Computed values

DFT (LDA) gives a neutral O self-interstitial in rhombohedral CaTiO3 in #148 (40-atom cell, from the pure elements) (remark: doubtful: it includes the strain energy of another functional's geometry) a formation enthalpy of 0.52 eV.

r2SCAN+D3(BJ)-ATM gives a neutral vacant Cl site (site 1 of 3) in monoclinic TiCl3 in #15 (32-atom cell, Ti-rich) a formation enthalpy of 0.63 eV.